Relaxed structures from a DFT study of Be on Ga's site next to a vacancy of O in Ga2O3 (C2/m); on the Ga site with 4 O at a mean 1.84 Å and the O site with 3 Ga at a mean 1.91 Å

They can include metastable forms, forms that only their symmetry keeps from distorting, and reference structures, such as a clean host or a free molecule. Many lattices were held, and may come from another functional. Learned potentials proposed many of the starting structures, and made any amorphous part.

A supercell with the defect (1 Be, 67 Ga and 101 O atoms, net moment 1 μB), relaxed in HSE06:
169
Lattice="-3.3507 -4.5598 -11.2842 -1.3888 -12.1593 5.641 -10.8679 6.0797 -5.6454" pbc="T T T"
Ga -13.526 1.526 -15.261
O -13.075 -4.555 -13.491
O -13.068 -1.512 -13.493
O -13.061 1.525 -13.49
Ga -10.166 -3.015 -12.966
Ga -10.176 0.056 -12.94
O -9.192 -4.545 -12.659
O -9.198 -1.486 -12.663
Ga -13.424 -6.077 -12.341
Ga -13.421 -3.028 -12.348
Ga -13.408 0.008 -12.332
O -11.509 -6.075 -11.673
O -11.515 -3.039 -11.669
O -5.392 -4.559 -11.648
O -11.519 0.006 -11.645
O -13.569 -7.576 -10.914
O -7.445 -6.079 -10.92
O -13.57 -4.582 -10.918
O -7.449 -3.037 -10.925
O -13.568 -1.53 -10.922
Ga -11.652 -7.627 -10.31
Ga -11.652 -4.525 -10.326
Ga -11.682 -10.64 -10.22
Ga -5.558 -6.078 -10.235
Ga -5.56 -3.036 -10.24
Ga -11.686 -1.519 -10.228
Ga -11.679 1.522 -10.238
O -9.771 -7.59 -9.901
O -3.643 -6.074 -9.911
O -9.775 -4.578 -9.904
O -9.774 -1.531 -9.923
O -9.771 1.513 -9.909
Ga -8.781 -9.119 -9.624
Ga -8.772 -6.083 -9.6
Ga -8.786 -3.048 -9.627
Ga -8.79 -0.011 -9.625
O -12.016 -12.156 -9.076
O -12.006 -9.087 -9.086
O -5.893 -7.601 -9.081
O -5.894 -4.553 -9.08
O -12.008 -3.075 -9.093
O -5.901 -1.516 -9.081
O -12.022 -0.008 -9.076
O -12.015 3.04 -9.08
O -8.344 -12.14 -7.85
O -8.367 -9.09 -7.842
O -8.275 -6.082 -7.843
O -8.369 -3.076 -7.847
O -8.345 -0.027 -7.849
Ga -5.451 -10.639 -7.306
Ga -11.564 -8.986 -7.305
Ga -5.455 -7.593 -7.301
Ga -5.444 -4.554 -7.303
Ga -11.563 -3.175 -7.311
Ga -5.422 -1.512 -7.309
Ga -11.56 -0.058 -7.302
Ga -11.559 3.015 -7.306
O -4.464 -12.161 -7.016
O -10.603 -10.561 -7.023
O -4.462 -9.117 -7.013
O -10.646 -7.426 -7
O -4.454 -6.077 -7.014
O -10.646 -4.735 -7.003
O -4.44 -3.037 -7.021
O -10.601 -1.602 -7.025
O -10.584 1.484 -7.014
O -10.576 4.544 -7.006
Ga -8.675 -13.668 -6.699
Ga -8.693 -10.617 -6.691
Ga -8.718 -7.572 -6.69
Be -11.402 -6.08 -6.741
Ga -8.717 -4.59 -6.693
Ga -2.526 -3.032 -6.688
Ga -8.687 -1.548 -6.694
Ga -8.669 1.499 -6.692
O -6.787 -13.676 -6.013
O -6.794 -10.63 -6.012
O -12.9 -9.104 -6.004
O -6.787 -7.599 -6.001
O -12.804 -6.082 -5.989
O -6.782 -4.557 -6.006
O -6.78 -1.53 -6.025
O -6.774 1.506 -6.017
O -8.844 -12.151 -5.285
O -8.849 -9.104 -5.282
O -8.83 -6.08 -5.264
O -2.699 -4.558 -5.276
O -8.844 -3.056 -5.287
O -2.685 -1.507 -5.289
O -8.836 -0.012 -5.286
O -8.83 3.035 -5.275
Ga -6.955 -12.153 -4.602
Ga -6.951 -9.111 -4.604
Ga -13.052 -7.591 -4.602
Ga -6.935 -6.082 -4.605
Ga -6.936 -3.05 -4.62
Ga -6.936 -0.006 -4.617
Ga -6.935 3.039 -4.597
O -5.034 -15.194 -4.271
O -5.042 -12.156 -4.276
O -5.034 -9.12 -4.271
O -5.025 -6.081 -4.269
O -5.021 -3.038 -4.276
O -11.156 -1.52 -4.265
O -5.025 -0.003 -4.279
O -11.158 1.523 -4.27
O -11.142 -7.599 -4.242
O -11.14 -4.568 -4.242
Ga -4.054 -13.674 -3.98
Ga -4.053 -10.639 -3.982
Ga -10.17 -9.13 -3.971
Ga -4.043 -7.602 -3.979
Ga -4.038 -4.559 -3.979
Ga -10.166 -3.038 -3.976
Ga -4.028 -1.518 -3.992
Ga -10.171 0.002 -3.985
Ga -10.175 3.045 -3.983
Ga -10.148 -6.085 -3.945
O -7.278 -1.526 -3.461
O -7.28 1.517 -3.45
O -7.29 -10.635 -3.44
O -7.285 -7.599 -3.433
O -7.28 -4.561 -3.443
O -3.554 -13.674 -2.219
O -3.552 -10.646 -2.22
O -9.717 -9.136 -2.197
O -3.581 -7.606 -2.207
O -9.699 -6.089 -2.179
O -3.588 -4.562 -2.203
O -9.718 -3.041 -2.198
O -3.594 -1.518 -2.21
O -3.596 1.528 -2.212
Ga -6.811 -10.651 -1.668
Ga -6.822 -7.609 -1.661
Ga -6.815 -4.564 -1.676
Ga -6.806 -1.514 -1.694
O -5.806 -12.161 -1.387
O -5.827 -9.128 -1.378
O -5.837 -6.085 -1.374
O -11.97 -4.567 -1.365
O -5.837 -3.039 -1.37
Ga -3.854 -12.16 -1.057
Ga -3.926 0.004 -1.052
Ga -3.911 -9.129 -1.05
Ga -10.054 -7.616 -1.034
Ga -3.923 -6.086 -1.048
Ga -10.063 -4.566 -1.046
Ga -3.923 -3.038 -1.047
O -2.03 -9.14 -0.361
O -8.161 -7.608 -0.359
O -2.035 -6.092 -0.36
O -8.16 -4.554 -0.373
O -2.036 -3.044 -0.365
O -4.074 -10.659 0.351
O -4.089 -7.609 0.361
O -10.215 -6.071 0.375
O -4.092 -4.563 0.364
Ga -2.183 -10.658 1.041
Ga -2.198 -7.61 1.043
Ga -2.201 -4.563 1.045
O -6.411 -9.126 1.362
O -6.417 -6.078 1.363
Ga -5.418 -10.646 1.646
Ga -5.431 -7.601 1.655
O -2.545 -12.164 2.217
O -2.541 -9.131 2.201
O -2.55 -6.082 2.203
Ga -2.085 -12.174 3.986
Ga -2.093 -9.128 3.975
